La2Sc4In3Ga3 in I4/mmm
functional: WC
remark: doubtful: it includes the strain energy of another functional's geometry
ΔH_mix relative to LaSc2In3 (P4/mmm) and LaSc2Ga3 (P4/mmm): 28.49 meV per atom

ErPtBi in F-43m, -1% biaxial strain in the (001) plane
functional: HSE06 hybrid DFT
total magnetic moment per atom: 1.00 Bohr magnetons per atom

orthorhombic Mg2Zn4S5Se in Pmm2
functional: r2SCAN meta-GGA
effective mass of electrons: 0.29 m_0

Heusler TiCo2Al in Fm-3m, +2.4% biaxial strain in the (001) plane
functional: r2SCAN meta-GGA
total magnetic moment per atom: 0.25 Bohr magnetons per atom
measured: unstrained TiCo2Al (L2_1, Fm-3m): saturation moment per atom 0.175 μB

tetragonal ordered In0.5Al0.5P in P-4m2, ε_biax = +3% in the (100) plane, all other strains zero
functional: PET-MAD-S 1.6 (machine-learned potential)
strain energy E_s: 21.16 meV per atom
mean biaxial stress (tension positive): 4.650 GPa

orthorhombic KRbAg2O4 in Amm2
functional: DFT (PBEsol)
VRH shear modulus G: 13.78 GPa
polycrystalline Young's modulus (Hill): 36.06 GPa
highest Γ-point phonon frequency of the simulation cell: 589.8 1/cm
ΔH_mix relative to RbAgO2 (Cmcm) and KAgO2 (Cmcm): 4.533 meV per atom
isotropic Poisson ratio (VRH): 0.308
longitudinal sound speed in the polycrystalline material: 3.441 km/s

monoclinic Ca2N2F in C2/c, +2% (001) biaxial strain
functional: HSE06 hybrid DFT
N(E) within ~0.2 eV of E_F: 0.149 states/eV per atom
strain energy E_s: 4.250 meV per atom
mean biaxial stress (tension positive): 2.227 GPa

tetragonal ordered CdSe0.5S0.5 in P-4m2
functional: DFT (PBEsol)
mean atomic volume: 26.5 Å3/atom

tetragonal B2AsSb in P-4m2, uniaxial [001] strain of -1.5%
functional: PBEsol+D3
mean atomic volume: 15.7 Å3/atom

monoclinic Ba4NaCuO6 in C2/m
functional: MACE-MPA-0 (machine-learned potential)
mean atomic volume: 18.3 Å3/atom

tetragonal Ti2ZrZn in P4mm
functional: r2SCAN meta-GGA
ρ(300 K): 60.1 micro-ohm cm

HfZr2AlC4 in Pmmm
functional: LAK
mean atomic volume: 12.5 Å3/atom

trigonal Ge3Ga3Sb3SeS2 in P31m, under uniaxial strain of +2% in the [11-20] direction, other dimensions fixed
functional: HSE06+D3(BJ)
wavenumber of the lowest-lying optical phonon at the Brillouin zone centre (negative if imaginary): 56.01 1/cm

orthorhombic SnGe2 in Imm2
functional: MACE-MPA-0 (machine-learned potential)
mean atomic volume: 26.9 Å3/atom

stannite CZGSe in I-42m, applied [001]–[100] shear of +3.6%
functional: CHGNet 0.3.0+D3(BJ) (machine-learned potential)
strain energy E_s: 0.663 meV per atom
shear stress: 0.298 GPa

cubic MgRuIrAl in F-43m
functional: DFT (PBEsol)
remark: without LO-TO splitting
highest optical phonon frequency at Γ: 357 1/cm